Computed values

gaseous Pd(NH2)(hfac), name: amido(hexafluoroacetylacetonato)palladium
functional: ωB97X-D3(BJ)
Hirshfeld charge of the palladium atom: 0.65 e
Hirshfeld charge of the amido ligand: -0.20 e
net Hirshfeld charge on the coordinated hfac: -0.45 e

gaseous PdF(hfac)⁻, doublet, anion of: fluoro(hexafluoroacetylacetonato)palladium
functional: ωB97X-D3(BJ)
Hirshfeld charge of the palladium atom: 0.40 e
Hirshfeld charge of the monatomic F ligand on the Pd center: -0.60 e
net Hirshfeld charge on the coordinated hfac: -0.80 e
Hirshfeld spin on Pd: 0.88
Hirshfeld atomic spin population of the lone fluorine atom on the central palladium: 0.05
spin population on the hfacac ligand (Hirshfeld): 0.07